Simulation summary

r2SCAN+rVV10 predicts that the C_{N} defect (site 3 of 4) in trigonal Ge3N4 (germanium nitride) [#159] (1 out of 16) has a highest spin moment of any atom of 0.421 Bohr magnetons.